| Compound | Space group | System | Method | Remark | Result |
|---|---|---|---|---|---|
| zero-bias junction of FE Hf0.5Zr0.5O2(001) (Pca2_1) with O-terminated RuO2(100) on both sides | - | 8 cation planes thick, ordered alloy, rutile RuO2 strained to fit the film, abrupt single-domain model, polarization counted from cubic fluorite, polarized from bottom to top, with one O moved from the film's outermost layer into the electrode at the top interface, one per 79 Å², neutral cell | r2SCAN+rVV10 | not checked against measurements; the film became distorted at an interface | distance from the emptied site to the nearest Zr (after relaxation) 2.09 Å; distance from the emptied site to the nearest Ru (after relaxation) 2.46 Å |
| Ga3AlP4 | No. 215 | vanadium on the aluminum site, alloy with an ordered atomic arrangement | r2SCAN with HSE06 band edges | this method missed its lab check | highest stable charge 1 e; lowest stable charge -1 e |
| BAs (F-43m) with 6.25% of the B atoms replaced by Sn (2.3×10²¹ cm⁻³) | - | periodically repeated neutral dopants, lattice constants fixed at the undoped r2SCAN values, no SOC | TASK on r2SCAN geometries | not checked against measurements | Fermi level above the conduction band edge (undoped host with as many electrons in rigid bands) 0.464 eV; density of states at the Fermi level (undoped host with as many electrons in rigid bands) 8.9e+21 per eV per cm³ |
| atomic Cl on mixed-terminated (Ni/Si) NiSi(111) precovered with 8.6 CO species per nm² | - | simulation cell of 1.16 nm² in the surface plane | RPBE//rev-vdW-DF2 | the same calculation in rev-vdW-DF2 missed its lab check on clean surfaces; the surface itself rearranges; the layer rearranges into a higher form than its reference, and a lower one may exist | adsorption energy (negative if bound) -2.89 eV; change in adsorption energy from the clean surface (positive if weaker) 0.56 eV |
| clean (11-20) surface of the 4H polytype of SiC | - | O atom (in CH3O; bonded to C, and to Si of the surface) of reacted MeOH (split into CH3O (on Si) and H (on C)), coverage 0.93 × 10¹⁴ cm⁻² | PBEsol ΔSCF on r2SCAN+rVV10 geometries | other products may be lower | core-level O 1s binding energy (from the vacuum level of the adsorbate-free surface, calibrated to one measured line) 536.77 eV |
| CH3O on CH2CHCH2-precovered Rh(211) (2.8 CH2CHCH2/nm²) | - | simulation cell of 1.07 nm² in the surface plane | rev-vdW-DF2 | - | net Bader charge on the adsorbate -0.46 e; work function change on adsorption -0.06 eV; highest harmonic wavenumber of the adsorbate 2954 cm-1 |
| a-Ga-Zn-O (cation ratio Ga:Zn = 2:1) | - | O atom (bonded to 2 Ga and 1 Zn at 1.81 to 1.93 Å), undefected host, quenched structure no. 5 | LAK on r2SCAN geometries | such values missed their lab check; a learned potential made the glass | quadrupole coupling C_Q of ¹⁷O 4.60 MHz |
| substitutional Pt on the Zr site in amorphous Ru50Zr50 | - | avg. over sites | DFT-r2SCAN | not checked against measurements; a learned potential made the glass; some hops end in hardly any well; only 1 site gave a value; sites were chosen for an easy hop of the host's atom | barrier to hop into a neighbouring Zr vacancy 0.43 eV |